First-principles data

| Crystal | Space group | System | Method | Remark | Result |
|---|---|---|---|---|---|
| cubic RhIrTiMg | F-43m, cubic | neutral antisite Ti on the Ir sublattice, 32-atom supercell, referenced to the pure elements | HSE06 hybrid DFT | doubtful: it includes the strain energy of another functional's geometry | ΔEf 3.46 eV |
| tetragonal Ga4PtIr3 | P4/mmm, tetragonal | (110) surface, film thickness 8.2 Å | MACE-MPA-0 (machine-learned potential) | - | surface energy γ 1.18 J/m2 |
| CaPtGe | P31m | - | r2SCAN meta-GGA | - | electronic DOS in a window of about ±0.4 eV centered on the Fermi energy 0.404 states/eV per atom |
| InGaAl3P5 | Imm2 | - | DFT (PBEsol) | - | hole effective mass mh* harmonically averaged over directions 0.290 mₑ; VRH shear modulus G 43.38 GPa; Hill-averaged Young's modulus 110.7 GPa; Poisson's ratio (Voigt–Reuss–Hill average) 0.276; HV (empirical estimate) 6.551 GPa |